DFT results

r²SCAN run on HfZrCN (R3m) finished: heat of formation = -1.54 eV atom⁻¹
r²SCAN run on Ba4S3Cl (Cmmm) finished: heat of formation = -2.38 eV atom⁻¹
r²SCAN+rVV10 run on AgCuCdSiTe4 (I-4, no. 82) finished: heat of formation = -0.19 eV atom⁻¹
r²SCAN+rVV10 run on Cd2TeSe (P-4m2, no. 115) finished: heat of formation = -0.61 eV atom⁻¹
r²SCAN+rVV10 run on yttrium oxytelluride (I4/mmm, no. 139) finished: heat of formation = -3.30 eV atom⁻¹
r²SCAN run on Y2PS (R-3m, no. 166) finished: heat of formation = -2.14 eV atom⁻¹
r²SCAN run on La3Ni2B2N3 (I4/mmm, no. 139) finished: heat of formation = -1.15 eV atom⁻¹
r²SCAN run on CaAg2O4 (I4_1/a, no. 88) finished: heat of formation = -1.11 eV atom⁻¹
r²SCAN+rVV10 run on In2SnS (I-42d) finished: heat of formation = -0.28 eV atom⁻¹
r²SCAN run on Li2RhO3 (C2/m) finished: heat of formation = -1.60 eV atom⁻¹
r²SCAN run on lanthanum tetraboride (P4/mbm, no. 127) finished: heat of formation = -0.62 eV atom⁻¹
r²SCAN run on LiPdBe4 (F-43m, no. 216) finished: heat of formation = -0.28 eV atom⁻¹